Computed values

formula; space group; functional; enthalpy of formation [eV/atom]
ZnBiAsSe; R3m, #160; HSE06 hybrid DFT; -0.33
ZrGaSe; P4/nmm, #129; r2SCAN meta-GGA; -1.09